Computed values

Formula & System & Functional & Remark & Result \\
\hline
α-quartz SiO$_{2}$(0001) surface with 9.7 geminal OH groups per nm² & etch step (*O)SiF3 + CH2F2(g) → *OCH2F + SiF4(g) (CH2F2 breaking the last Si-O back bond; once the site has reacted with 1 HF), periodic slab with a lateral area of 1.44 nm² & RPBE//r2SCAN+rVV10 & not checked against measurements & ΔE$_{rxn}$ with reactants and products at infinite separation -0.33 eV \\
Zr(CH$_{3}$)$_{2}$(ads) → Zr(CH$_{3}$)(ads) + CH$_{3}$(ads) on ZrSi$_{2}$(021) (Si termination, axis order c < a < b) & - & rev-vdW-DF2 & this method puts whole depositions too far uphill & reaction energy at infinite separation of the adsorbed species -0.70 eV \\
the reaction N2H4* → NH2NH* + H* on Mo(110) precovered with 1.8 CH2CHCHCH2 per nm² & 1.12 nm² cell & RPBE//rev-vdW-DF2 & not checked against measurements; the layer has a lower arrangement that the search missed & reaction energy at infinite separation of the adsorbed species -1.18 eV \\
silicon (100)-(2×1) with a single chlorine on each dimer atom & etch step (*Si)2(*SiCl)SiCl + F(g) → (*Si)2SiClF + *SiCl• (F• breaking the Si-Si dimer bond), lateral cell area of 1.18 nm² & HSE06-D3(BJ)//r2SCAN+rVV10 with a CCSD(T) cluster correction & not checked against measurements & energy of the product relative to the separated reactants -3.61 eV \\
amorphous ZnSnO3 & reaction Sn-O + H2 → Sn-H + H-O of one molecule with one Sn-O bond, at one 2.11 Å bond picked for a low transition state, with the attacked Sn bonded to 6 O, and the leaving O to 1 Zn and 2 Sn at angles of 116° and 133° to the bond & PBE0-D3(BJ) on r2SCAN+rVV10 geometries & the same calculation in r2SCAN+rVV10 missed its lab check on reaction energies; a learned potential made the glass; other bonds change too; the search is unsure in glasses with a metal; reducing the cations instead may be far more favourable; the molecule falls apart with no barrier; includes a lasting rearrangement of the glass & energy change on reaction, starting from the free gas and the gas-free glass (negative when favoured) 0.29 eV \\
fluorinated (110) face of rutile-phase SnO$_{2}$ carrying 9.3 fluorine atoms per square nanometer & ligand transfer F* + Hacac → acac* + HF, which hands acac to a top Sn atom (originally bonded to 5 O and 1 F), lateral cell area of 1.29 nm² & HSE06-D3(BJ)//r2SCAN+rVV10 & not checked against measurements; sensitive to the slab's thickness & overall reaction energy for the lowest-energy surface structure found, separated reactants to separated products 0.05 eV \\
hydroxylated m-ZrO$_{2}$($\bar{1}$11) with 4.5 bridging OH per nm² & reaction O-H* + Zr(OtBu)4 → O-Zr(OtBu)3* + tBuOH (first ligand exchange), periodic cell with a 1.33 nm² cross section & rev-vdW-DF2//r2SCAN+rVV10 & not checked against measurements & reaction energy with reactants and products at infinite separation -0.64 eV; E(separated products) − E(separated reactants) at the best site found -1.97 eV; reaction energy from isolated reactants to adsorbed products (before desorption) -1.41 eV; energy of desorption of the volatile reaction product 0.77 eV \\
reaction HfCp2Cl* → HfCpCl* + (Cp)* on Si-terminated HfSi(210) (axes b < c < a) & - & optB88-vdW//rev-vdW-DF2 & this method puts whole depositions too far uphill & reaction energy at infinite separation of the adsorbed species -0.46 eV \\
β-Si$_{3}$N$_{4}$(0001) with 6.0 × 10¹⁴ NH$_{2}$/cm² and 6.0 × 10¹⁴ NH/cm² & etch step (*N)2HfF2 + HF(g) + H2O(g) → (*N)HfF3 + *NH + H2O(g) (HF breaking the Hf-N back bond, with H2O as the proton's relay; once the site has reacted with 1 HF; Hf in place of the reacting Si atom; the site also has a dative bond to *NH; the site also has a dative bond to *NH2), periodic slab with a lateral area of 1.50 nm² & RPBE//r2SCAN+rVV10 & not checked against measurements; other bonds change too & ΔE$_{r}$ for the most favorable site identified (isolated reactants → isolated products) -1.31 eV \\
CCHCHCO* → CHCHC* + CO* on Ir(100) & - & r2SCAN+rVV10//rev-vdW-DF2 & not checked against measurements & reaction energy at infinite separation of the adsorbed species -0.83 eV \\
otherwise clean GaAs(110) surface & reaction C(CH3)3* → H* + CH2C(CH3)2(g) (β-hydride elimination; the group's β H atom goes to the Ga atom that bore the alkyl) at two bonded surface atoms (Ga-C(CH3)3 and bare As), 1.35 nm² slab cell & RPBE//r2SCAN+rVV10 & not checked against measurements; the surface rearranged as it relaxed & reaction energy including product desorption 0.24 eV; pre-desorption reaction energy (to adsorbed products) 0.47 eV; desorption energy of the volatile product -0.23 eV \\
reaction Pt(Cp)* + O* → Pt(cyclo[CCHCHCHCH])* + OH* on Pt(111) & - & r2SCAN+rVV10//rev-vdW-DF2 & this method puts whole depositions too far uphill; an adsorbate's ring lies on the surface, and has nearly left its metal & reaction energy at infinite separation of the adsorbed species 0.10 eV \\
ZnF$_{2}$(110) slab & ligand transfer F* + HCOOH → HCOO* + HF, which hands HCOO to a top Zn atom (originally bonded to 5 F), lateral cell area of 1.65 nm² & RPBE//r2SCAN+rVV10 & not checked against measurements; the product has a lower form & ΔE (separated reactants → separated products) 0.26 eV; energy to desorb the gaseous product 0.20 eV \\
Cu(CH$_{3}$C(CH$_{2}$)CH$_{3}$)(ads) → Cu(ads) + CH$_{3}$C(CH$_{2}$)CH$_{3}$(ads) on η2-CuAl(001) (mixed Al/Cu termination, cell axes ordered b < c < a) & - & r2SCAN+rVV10//rev-vdW-DF2 & this method puts whole depositions too far uphill & reaction energy at infinite separation of the adsorbed species 0.20 eV \\
otherwise clean InP(110) & reaction Cl* + H* → HCl(g) (recombinative desorption) at two top atoms that face each other across a trough (In-Cl and P-H), 1.47 nm² cell & r2SCAN+rVV10 & not checked against measurements & reaction energy including product desorption 1.38 eV; pre-desorption reaction energy (to adsorbed products) 1.02 eV; desorption energy of the volatile product 0.37 eV \\
hydroxylated β-Ga$_{2}$O$_{3}$ substrate, (010) face, OH site density 5.8 nm^-2 (terminal) and 5.8 nm^-2 (bridging) & reaction O-H* + GaMe2(OiPr) → O-GaMe(OiPr)* + CH4 (first ligand exchange), 1.37 nm² slab cell & RPBE//r2SCAN+rVV10 & not checked against measurements; a surface atom is also pulled from its site; other bonds change too & energy of the separated products relative to the separated reactants -0.91 eV; desorption energy of the volatile product -0.08 eV \\